[r2SCAN] Sr2MoO5 [C2/m]: strongest infrared line = 784 cm-1, strongest infrared line's intensity = 892 km/mol, total infrared intensity = 4518 km/mol, highest polar longitudinal frequency = 933 cm-1